Computed values

At the MACE-MPA-0 (machine-learned potential) level, an O_i⁰ center in monoclinic SnSi2Ge3 [Pm] (24-atom cell, chemical potentials of the pure elements) shows a formation energy of -2.40 eV. At the r2SCAN+rVV10 level, a neutral H interstitial in Ag2Cr3TaS8 [P2/m] (28-atom cell, from the pure elements) (remark: not the ground state; doubtful: it includes the strain energy of another functional's geometry) shows a formation energy of 2.16 eV. According to r²SCAN, a neutral Pt vacancy (site 1 of 4) in Ca2Pt7GaP3 [I-4m2] (26-atom cell, from the pure elements) has a formation energy of 1.11 eV. According to r²SCAN, an As_Al⁰ center (site 4 of 6) in trigonal Al6As5Sb [P3m1] (48-atom cell, chemical potentials of the pure elements) has a formation energy of 2.58 eV. According to GGA-PBEsol, a neutral Pd-on-La antisite in BaLaPd2Sb2 [P-3m1] (24-atom cell, from the pure elements) (remark: doubtful: a reported test of magnetic order or of stability may not show what is said of it) has a formation energy of 3.98 eV. At the optPBE-vdW level, a V_Ga⁰ center (8-fold site) in tetragonal Mg2Ga5 [I4/mmm] (28-site supercell, μ_Mg at the Mg-rich limit) (remark: doubtful: it includes the strain energy of another functional's geometry) shows a formation energy of 0.70 eV. According to AM05, a Ta_Mo⁰ center (next to 4 Mo and 4 Ta) in orthorhombic TaNbMo2 [Pmmm] (32-atom cell, chemical potentials of the pure elements) (remark: doubtful: it includes the strain energy of another functional's geometry) has a formation energy of 0.03 eV. According to HSE, a V_C⁰ center in triclinic Ge6SiC [P1] (32-atom cell, chemical potentials of the pure elements) (remark: doubtful: it includes the strain energy of another functional's geometry) has a formation energy of -1.03 eV. At the MACE-MPA-0 (machine-learned potential) level, a neutral La vacancy (next to 2 Bi, 1 Co, 4 La and 3 Sn) in La4CoSnBi [P21/m] (28-atom cell, from the pure elements) shows a formation energy of 2.60 eV. At the GGA-PBEsol level, a neutral P vacancy in GaAl4P2Sb3 [Imm2] (30-atom cell, from the pure elements) shows a formation energy of 3.17 eV. According to rev-vdW-DF2, a V_Hf⁰ center (site 2 of 2) in orthorhombic Hf3ZrRu4 [Pmmm] (32-atom cell, chemical potentials of the pure elements) (remark: doubtful: it includes the strain energy of another functional's geometry) has a formation energy of 4.13 eV. At the PET-OMat-S (machine-learned potential) level, a neutral Sc-on-In antisite (site 1 of 3) in YSc2In3N6 [P4mm] (48-atom cell, from the pure elements) shows a formation energy of -4.30 eV. According to r²SCAN, an In_Zn⁰ center in cubic ZrCoZnIn [F-43m] (32-atom cell, chemical potentials of the pure elements) has a formation energy of 1.02 eV. According to DFT-LDA, a C_i⁰ center in hexagonal YScB4 [P6/mmm] (24-atom cell, chemical potentials of the pure elements) (remark: doubtful: it includes the strain energy of another functional's geometry) has a formation energy of 1.79 eV. At the MACE-MPA-0 (machine-learned potential) level, a neutral N interstitial in La2Sn5 [P2/m] (28-atom cell, La-rich) shows a formation energy of -0.41 eV. According to GGA-PBEsol, a Cu_i⁰ center in monoclinic Li2ScMnS4 [P2/m] (32-atom cell, chemical potentials of the pure elements) has a formation energy of 0.44 eV.